Calculated properties

[PBEsol on HSE06 geometries] monoclinic hafnium oxide, Ni_i center, charge -1, spin 1/2, about C1 symmetry, nucleus: O with 1 Ni at 1.94 Å and 3 Hf at 2.07 to 2.15 Å, 1.94 Å from the atom with the most spin (remark: this charge is never the stable one): ¹⁷O isotropic hyperfine coupling constant = -23.5 MHz, anisotropic ¹⁷O hyperfine coupling constant b (A∥ = a + 2b) = -10.8 MHz, nuclear quadrupole coupling constant of ¹⁷O = -2.33 MHz, Voronoi spin population of the atom = 0.064 electrons
[rev-vdW-DF2] reaction Ru(CH2CHCH2)2(cod)* + H* → Ru(CH2CHCH2)(cod)* + CH3CHCH2* on Ru(0001), cod: 1,5-cyclooctadiene (remark: this method puts whole depositions too far uphill): energy of reaction with all species adsorbed separately = -2.00 eV
[r2SCAN+rVV10] initially bare amorphous Al2O3, after adsorbing 14.4 HCl per nm², 1.11 nm² cell (remark: a rebuilt layer, which a real surface needn't reach; from a provisional projection; one patch of a glass that a learned potential made): ⟨ICOHP⟩ of intact Al–O back bonds before modification (lifted surface Al bearing 3 added Cl) = -6.54 eV, mean ICOHP after surface treatment for the intact aluminum–oxygen back bonds of a lifted surface Al attached to 3 added Cl = -4.99 eV
[RPBE//r2SCAN+rVV10] clean Si(001) 2×1, reaction BH3(g) → BH2* + H* (dissociative adsorption) at the two atoms of one dimer (bare Si and bare Si), lateral cell area of 2.36 nm² (remark: not checked against measurements): E_ads of the unreacted molecule (negative = bound) = -1.64 eV, energy change on going from the separated reactants to the product = -1.61 eV
[r2SCAN+rVV10] pseudomorphic V/Pt(110), 3 ML coverage (remark: the slab's magnetism may be an artefact): work function Φ = 4.06 eV, min. distance, first deposited layer to substrate platinum atoms = 2.59 angstrom, first-layer Bader charge per atom = 0.80 e, magnitude of the Hirshfeld spin moment per top-layer atom = 2.01 μB, top-layer d-band center, εd − EF = 0.82 eV
[r2SCAN+rVV10] single Hf atom on free-standing monolayer 1H-MoS2 with a V_MoS3 vacancy complex (one Mo and three neighbouring S, cut from the upper face), at the site where it settles coming from above (remark: this method missed its lab check): z coordinate relative to the sheet's mid-plane = -0.15 angstrom
[LDA] HfO2:Fe (Pca2₁, 6.25% cation-site substitution, 1.56% of O sites vacant for charge balance), stress-free, Hf30Fe2O63 SQS supercell, one configuration (remark: not checked against measurements): cell parameter a = 5.170 angstrom, b = 4.969 angstrom, c lattice parameter = 5.001 angstrom
[r2SCAN] AlIr (Pm-3m), unsupported Ø 0.8 nm nanowire with [110] axial orientation, made, 16 atoms per unit cell, composition Al8Ir8: average bond length change upon relaxation from the ideal cut = -1.6 %, maximum internuclear distance across the wire = 6.6 angstrom
[DD-r2SCAN] diamond-cubic germanium, Cu_Ge center, M_tot = 1 μ_B at q = -2, M_tot = 0 μ_B at q = -3 (remark: such values missed their lab check): emission linewidth at 0 K for hole capture by the -3 charge state = 0.05 eV
[ωB97M-V/C-PCM//B3LYP-D4] aqueous cleavage of the Si-N bond of Si(OH)3-N(SiH3)2 (a cluster model of silicon nitride) by HO2⁻ (keeping its O-O bond), 3 additional explicit water molecules, 1 M etchant, associative mechanism (remark: this method missed its lab check; ωB97M-V's Si-N barriers are far below those from measured etch rates): maximum Gibbs energy rise from the reactants or any minimum to a later transition state at 25 °C = 69.0 kJ mol⁻¹, per-bond log10 TST rate (rate in s⁻¹) for 1 M etchant at T = 25 °C = 0.7
[HSE06-D3(BJ)//r2SCAN+rVV10] amorphous SiO2 with 4.1 OH per nm², reaction [C5H13O2Si]* + Ru(tmm)(CO)3 → [C5H13O2Si]Ru(tmm)(CO)2* + CO (Ru(tmm)(CO)3 = tricarbonyl(trimethylenemethane)ruthenium) at a full inhibitor layer of trimethoxy(propyl)silane (bound by Si(nPr)(OMe)3 + H* → SiC5H13O2* + CH4O; 2.8 per nm²), 1.45 nm² cell (remark: not checked against measurements; an unconfirmed saddle; one patch of a glass that a learned potential made; the slab has a lower form): saddle-point energy relative to the isolated reactants = 1.36 eV, surface reaction barrier starting from the adsorbed state = 1.81 eV
[harmonic transition-state theory on RPBE//rev-vdW-DF2] SiCH3* → CH3* + Si* on the Co/Si-terminated CoSi(100) surface: 200 °C forward rate constant, log10(k/s⁻¹) = 2.3, 300 °C forward rate constant, log10(k/s⁻¹) = 4.1, 400 °C forward rate constant, log10(k/s⁻¹) = 5.3, common logarithm of the rate constant of the back reaction in s⁻¹ per site, at 300 °C and unit coverages = 7.2